[r²SCAN+rVV10] bare anatase TiO₂(101), etch step CH3Cl(g) → CH3 (on 1 O) + Cl (on 1 Ti) (CH3Cl breaking its C-Cl bond), 1.16 nm² surface cell: qTS(Ti) of the reacting atom (Bader) = 2.32 e, qTS(O) of the reacting atom (Bader) = -1.05 e, qTS(C) of the reacting atom (Bader) = 0.13 e, qTS(Cl) of the reacting atom (Bader) = -0.54 e
[r²SCAN+rVV10] clean C54-TiSi₂(001) surface, reaction EtOH → C2H5O* + H* (by C-H scission, with further changes of bonds; EtOH = ethanol), 1.57 nm² supercell (remark: the slab has a lower form): Bader atomic charge of the Ti atom taking part in the reaction, at the transition state = 1.41 e, Bader atomic charge of the C atom taking part in the reaction, at the transition state = 0.23 e, Bader atomic charge of the H atom taking part in the reaction, at the transition state = -0.31 e
[r²SCAN+rVV10] clean (100) surface of TiN, reaction APTES → Si(OEt)2(C3H8N)* + OEt* (APTES = (3-aminopropyl)triethoxysilane), 1.16 nm² supercell (remark: crowded by its periodic images): Bader atomic charge of the Ti atom taking part in the reaction, at the transition state = 1.98 e, Bader atomic charge of the N atom taking part in the reaction, at the transition state = -2.09 e, Bader atomic charge of the Si atom taking part in the reaction, at the transition state = 3.13 e, Bader atomic charge of the O atom taking part in the reaction, at the transition state = -1.23 e